First-principles data

1. 3R-niobium disulfide, 2D slab, 2 layers: PBE+D3(BJ) average nearest-neighbor distance 2.467 Å, thickness d from the bottommost to the topmost atom 9.068 Å, avg. interlayer spacing 5.931 Å
2. ZrP2 (zirconium diphosphide) (Pnma), (010) face, 5.2 Å film: GGA-PBEsol average nearest-neighbor distance 2.338 Å, z_max − z_min of the slab's atomic positions 3.878 Å, smallest interatomic separation 2.192 Å
3. CuBiOTe(100) slab (P4/nmm), 4.1 Å film: GGA-PBE average nearest-neighbor distance 2.289 Å, z_max − z_min of the slab's atomic positions 2.489 Å, smallest interatomic separation 2.123 Å
4. GeSb2STe3 (R3m), 2D slab, 2 layers: rev-vdW-DF2 average nearest-neighbor distance 2.892 Å, thickness d from the bottommost to the topmost atom 23.98 Å, avg. interlayer spacing 13.42 Å
5. HfZrCN (R3m), (11-20) surface, 9.7 Å film: GGA-PBEsol average nearest-neighbor distance 2.193 Å, z_max − z_min of the slab's atomic positions 8.073 Å, smallest interatomic separation 2.121 Å
6. Au-Cu-Sn compound AuCuSn8 (C222), (010) face, 12.2 Å film: GGA-PBE average nearest-neighbor distance 2.786 Å, z_max − z_min of the slab's atomic positions 8.683 Å, smallest interatomic separation 2.728 Å
7. Cu-Al compound Cu3Al (Pmmn), (100) face, 4.2 Å film: GGA-PBE average nearest-neighbor distance 2.608 Å, z_max − z_min of the slab's atomic positions 2.173 Å, smallest interatomic separation 2.607 Å
8. SrAl4 (I4/mmm), (100) surface, 8.8 Å film: GGA-PBEsol average nearest-neighbor distance 2.788 Å, z_max − z_min of the slab's atomic positions 6.931 Å, smallest interatomic separation 2.599 Å
9. WGeSi(110) slab (I4mm), 13.8 Å film: GGA-PBEsol average nearest-neighbor distance 2.566 Å, z_max − z_min of the slab's atomic positions 11.87 Å, smallest interatomic separation 2.485 Å
10. ordered ZnS0.6Se0.4(100) slab (C2), 17.3 Å film: GGA-PBEsol average nearest-neighbor distance 2.302 Å, z_max − z_min of the slab's atomic positions 17.10 Å, smallest interatomic separation 2.132 Å
11. HfZrN2I2 (R3m), sheet, 2 layers: PBE+D3(BJ) average nearest-neighbor distance 2.451 Å, thickness d from the bottommost to the topmost atom 17.36 Å, avg. interlayer spacing 10.41 Å
12. rock-salt LaS (Fm-3m), (001) surface, 14.5 Å film: GGA-PBEsol average nearest-neighbor distance 2.851 Å, z_max − z_min of the slab's atomic positions 11.84 Å, smallest interatomic separation 2.777 Å